Simulation summary

Zr4InGa (space group P4/mcc) by DFT (r2SCAN) => unscreened free-electron (Drude) plasma energy 3.57 eV, smallest eigenvalue of the unscreened plasma frequency tensor 3.14 eV, lowest bulk plasmon energy 15.48 eV, absorptance averaged over the solar spectrum in the opaque limit 44 %, daylight transmission at 10 nm thickness 28 %, spectral extent of optical hyperbolicity 0.00 eV
Sc4Co3Ni (space group P4/mmm) by DFT (r2SCAN) => orbital-resolved DOS at EF for Sc 3d (eV⁻¹ per Sc atom) 0.32, orbital-resolved DOS at EF for Co 3d (eV⁻¹ per Co atom) 0.13, orbital-resolved DOS at EF for Ni 3d (eV⁻¹ per Ni atom) 0.11
RuOBr2 (space group Immm) by hybrid DFT (HSE06) => theoretical band-gap energy 1.74 eV
NaSr2NpTe4 (space group P2/m) by r2SCAN+rVV10 shifted to the HSE06 gap => static refractive index n(0) 2.51, electronic contribution to the dielectric constant 6.28, RI at 589 nm 2.81, optical anisotropy Δn in the long-wavelength limit 0.100, Δn at 589 nm 0.165, photon energy at which the direct absorption coefficient reaches 1 μm⁻¹ 1.87 eV
Ni5V2O8(OH)4 (space group C2/m) by hybrid DFT (HSE06) => theoretical smallest direct band-gap energy Eg,dir 3.92 eV
TaRu5 (space group P-62m) by DFT (r2SCAN) => occupation n_5d per Ta atom 3.8, band center ε_5d − EF of occupied Ta states -2.73 eV, occupation n_4d per Ru atom 7.2, band center ε_4d − EF of occupied Ru states -2.86 eV
Ti3C2S (space group P63/mmc) by DFT (r2SCAN) => average Bader volume of Ti 8.4 Å^3, average Bader volume of C 13.1 Å^3, average Bader volume of S 18.7 Å^3
PbCoOsO6 (space group P312) by r2SCAN+U => basal-plane hole effective mass 9.2 m_e, mh* (∥ c) 4.7 m_e
La4Sb2AsS (space group P2/m) by r2SCAN+rVV10 => elastic modulus c44 55.4 GPa, elastic modulus c55 55.6 GPa, elastic modulus c66 38.8 GPa, elastic modulus c15 -20.7 GPa, elastic modulus c25 19.5 GPa, elastic modulus c35 -0.5 GPa
Sr2NiScPO3 (space group P4/nmm) by DFT (r2SCAN) => elastic modulus c11 190 GPa, elastic modulus c12 82.4 GPa, elastic modulus c13 63.4 GPa, elastic modulus c33 141 GPa, elastic modulus c44 53.8 GPa, elastic modulus c66 68.9 GPa
Y4ScS7 (space group Cm) by DFT (r2SCAN) => real part of the dielectric function at 633 nm 4.6, ε2 at 633 nm 0.91
Ni2MnAl (space group I4/mmm) by DFT (r2SCAN) => average Bader charge of Ni -1.15 e, average Bader charge of Mn 0.55 e, average Bader charge of Al 1.75 e
Y2PaMoO8 (space group Cmmm) by DFT (r2SCAN) => V/N 14.1 Å^3/atom
Ni(NH3)2C2O4 (space group C2/c) by r2SCAN+U+rVV10 => electron effective mass m* 4.50 m_e
Am2ON (space group R-3m) by DFT (r2SCAN) => Fermi-level density of states 0.62 per eV per atom
C12H8Br2N2O2Os (space group Pc) by r2SCAN+rVV10 => energy above the hull (EAH) 210 meV per atom, E_coh per atom 5.32 eV per atom, crystallographic density Dx 2.71 g/cc, ΔEf with SOC -0.208 eV per atom
Ag3Zn2F7 (space group I4/mmm) by hybrid DFT (HSE06) => theoretical smallest direct band-gap energy Eg,dir 3.64 eV, theoretical SOC-corrected band gap 3.15 eV
Ba2PdCuZn6 (space group Fm-3m) by DFT (r2SCAN) => orbital-resolved DOS at EF for Ba 5d (eV⁻¹ per Ba atom) 1.72, orbital-resolved DOS at EF for Pd 4d (eV⁻¹ per Pd atom) 0.21, orbital-resolved DOS at EF for Cu 3d (eV⁻¹ per Cu atom) 0.080, orbital-resolved DOS at EF for Zn 3d (eV⁻¹ per Zn atom) 0.008
LaBi2Cu2O4S2 (space group I4/mmm) by r2SCAN+rVV10 => formation enthalpy -1.55 eV per atom
CaRh4P3 (space group P4/mmm) by DFT (r2SCAN) => bulk modulus B0 167 GPa
MgZn4S5 (space group P3m1) by DFT (r2SCAN) => average Bader charge of Mg 1.67 e, average Bader charge of Zn 0.97 e, average Bader charge of S -1.11 e
Cs2NaV3F12 (space group R-3) by hybrid DFT (HSE06) => theoretical band-gap energy 3.31 eV
Pd8InAl2 (space group C2/m) by DFT (r2SCAN) => formation enthalpy -0.62 eV per atom
GdPtSi (space group I41md) by DFT (r2SCAN) => volume dependence of the magnetic moment, ∂ln m/∂ln V 0.02, bulk modulus under hydrostatic loading 126 GPa